When a Zr atom occupying a K lattice site in tetragonal KBi2 [I4_1/amd] (doped at 1 in 8, biaxially strained by +3.6% in the (001) plane) is calculated with RPBE, the density of electronic states g(E) within roughly 0.4 eV on either side of the Fermi level is 0.484 states/eV per atom.
We ran DFT (LDA) on the tetragonal OsO2 (001) surface [P4_2/mnm] (t_film = 8.0 Å) and found that its computed band gap E_g is 0.00 eV.
We ran DFT-PBE on SnSi5Ge6 [Cm] and found that its formation energy from the elements is 0.07 eV per atom.
We ran DFT-PBEsol on the cubic GdPt3 (111) surface [Pm-3m] (t_film = 7.1 Å) and found that its density of electronic states g(E) within roughly 0.2 eV on either side of the Fermi level is 0.912 states/eV per atom, its spin polarization near the Fermi level is 1.03 % and its highest spin magnetic moment among all atomic sites is 6.933 μB.
When monoclinic HfSnO4 [P2_1/c] is calculated with DFT-PBE, the computed E_g (direct) is 2.621 eV.
We ran r²SCAN+D3(BJ) on the (110) surface of ZrPtSn [F-43m] (13.6 Å film) (remark: doubtful: it includes the strain energy of another functional's geometry) and found that its surface formation energy is 2.20 J/m².
We ran DFT-PBE on CoNiAl2 [P4/mmm] and found that its density of electronic states g(E) within roughly 0.2 eV on either side of the Fermi level is 0.458 states/eV per atom, its average electron speed at the Fermi level is 4.918 10⁵ m/s, its spin polarization near the Fermi level is 21.20 % and its highest spin magnetic moment among all atomic sites is 0.533 μB.
When the (010) surface of AgAu2 [Immm] (6.1 Å film) is calculated with WC, the density of electronic states g(E) within roughly 0.2 eV on either side of the Fermi level is 0.281 states/eV per atom.
When Bi2P2Te2S [P2/m] is calculated with DFT-PBEsol, the mass per unit volume is 7.243 g cm⁻³, the average nearest-neighbour interatomic distance is 2.669 Å, the length of lattice vector a is 6.627 Å, the unit cell dimension b is 3.966 Å, the lattice parameter c is 13.73 Å and the angle between the a and c axes of the conventional cell is 102.8 deg.
When the (10-10) surface of HfTi2N3 [P-3m1] (10.6 Å film) is calculated with DFT-PBEsol, the average nearest-neighbour interatomic distance is 2.043 Å, the film thickness measured between the outermost atomic centers is 9.382 Å and the closest atom–atom distance is 1.949 Å.
When neutral antisite Co on the Si sublattice (10-fold site) in rhombohedral CoNiSi4 [R-3m] (supercell of 24 atoms) is calculated with DFT (LDA), the density of electronic states g(E) within roughly 0.4 eV on either side of the Fermi level is 0.367 states/eV per atom.
We ran DFT-r2SCAN on tetragonal Th2AsPTe2 [P-4m2] and found that its density of electronic states g(E) within roughly 0.4 eV on either side of the Fermi level is 0.239 states/eV per atom, its arithmetic mean of the Voigt and Reuss shear moduli is 37.65 GPa, its Young's modulus (Voigt–Reuss–Hill average) is 97.33 GPa, its ΔE_mix vs. P4/nmm ThAsTe and P4/nmm ThPTe is 4.945 meV/atom, its polycrystalline Poisson's ratio ν (Hill average) is 0.292 and its polycrystalline longitudinal elastic wave velocity v_l is 3.906 km/s.
When the (001) surface of Na2S [Pnma] (4.2 Å film) is calculated with DFT-PBEsol, the surface formation energy is 0.32 J/m².
We ran DFT (LDA) on a two-dimensional (2D) nanosheet of Janus SnSSe (thickness 1 layer) (remark: doubtful: it includes the strain energy of another functional's geometry) and found that its formation energy from the elements is -0.36 eV per atom.
We ran DFT-r2SCAN on a neutral Ta monovacancy in monoclinic TaAs2 [C2/m] (supercell of 36 atoms) and found that its average outward movement of the atoms coordinating the defect site is -0.002 Å and its maximum displacement of a host atom from its unrelaxed position is 0.109 Å.
When the tetragonal MgHfN2 (110) surface [I-42d] (t_film = 6.9 Å) is calculated with HSE06@PBE, the ionization potential (IP) is 4.59 eV.